DFT results

Formula	Symmetry	System	Theory	Result
InS	I4/mmm	neutral S vacancy (V_S)	r2SCAN with the RPA's correction	vacancy formation energy for the most electronegative species with RPA correction 2.38 eV
SbTe	P-3m1	(10-15) surface	r2SCAN+D4	workfunction 4.50 eV